First-principles data

crystal	case	functional	remark	result
unsupported (111) nanosheet comprising 5 cationic layers of orthorhombic Pbcn-Hf0.5Zr0.5O2	indexing cell 4.9 × 5.7 × 5.2 Å, alternate-plane Hf/Zr order, substitution per face: 2 NH for O per 48 Å²	LDA on r2SCAN+rVV10 geometries	not checked against measurements; the bare film is only metastable; it may have no barrier to the lower form; only metastable	energy change from the bare film (per O replaced by NH, taking up NH3 and giving off H2O, negative if favorable) 1.132 eV
a free-standing (001) film of 6 cation layers cut from polar orthorhombic (Pca21) HfO2	polar axis c, at -3% biaxial strain, with 1 × (OH⁻ added on the positive face and H⁺ added on the negative face) per 25 Å² cell	r2SCAN+rVV10	not checked against measurements; rough, as the bare film leaves this phase	energy change from the bare film (per pair of charges put on the faces, taking up H2O, negative if favorable) -0.548 eV
a free-standing (100) film of 6 cation layers cut from cubic (Fm-3m) ZrO2	with 2 H2O taken up on each face per 26 Å² cell	PBEsol on r2SCAN+rVV10 geometries	the same calculation in r2SCAN+rVV10 missed its lab check; the film left that phase as it relaxed, and what it became depends on the search; the bare film was held to its symmetry	energy change from the bare film (per H2O taken up, negative if favorable) -2.209 eV